crystal & space group & functional & r2SCAN gap without the coupling [eV] \\
\hline
trigonal tellurium disulfide (TeS₂) & P3̄m1 & DFT-r2SCAN & 0.39 \\
triclinic Ta₂Se₃S₆ & P1̄ & DFT-r2SCAN & 0.76 \\